Computed values

- LiF (Pm-3n): r²SCAN energy of formation -3.10 eV per atom [experimental value: LiF (Fm-3m): formation enthalpy = -144.7 kcal/mol (298 K)]